First-principles data

Formula; Symmetry; System; Theory; Magnetic moment per atom [μB per atom]
tetragonal MnPtNi2N; P4/mmm; 120° spiral magnetic order; LDA; 0.00
rhombohedral NbCo3NiAg; R3m; -; r2SCAN; 0.70
tetragonal ZrMnPd6; P4/mmm; lattice fixed to that of TaMnPd6; HSE06; 0.58
tetragonal WFe2Ni5; I4/mmm; -; PBEsol; 0.69
Rh3Ni7; C2/m; +2% biaxial strain in the (100) plane, other dimensions held; PBEsol; 0.68
rhombohedral SmNaO2; R-3m; lattice fixed to that of SmCuO2; PBEsol; 1.25
trigonal Ti2WMoCo8; P3m1; -; PBEsol; 0.40
tetragonal Cs2FeF5; P4/mmm; -; HSE06; 0.00
Ca2V3O8; C2/m; +1.5% biaxial strain in the (001) plane, other dimensions held; r2SCAN; 0.23
hexagonal U2NiHgSn2; P-6m2; -; PBEsol; 0.82
Nb2MnFeIr2Al2; P-4m2; -; r2SCAN; 0.65
monoclinic VZrS2Se2; C2/m; -; PBEsol+SOC; 0.18
monoclinic NiVO4; C2/m; uniaxial strain ε = -1.5% along [010]; r²SCAN+rVV10; 0.17
trigonal FeCo9Pt2; P3m1; -; PBEsol; 1.49
orthorhombic Co5Ag3; Pmm2; -; PBEsol; 1.05
rhombohedral GdOH; R-3m; -; PBEsol; 2.33